Compound	Space group	Theory	Magnetic moment per atom [μ_B/atom]
CaSi3S2	No. 166	r2SCAN	0.00